Crystal  Symmetry  Functional  Remark  ΔE_mix vs. Pcca ScGaO3 and Pcca SbGaO3 [meV/atom]
Sc3SbGa4O12  P2  GGA-PBEsol  doubtful: the cell and its end members may not have kept one structure  7.032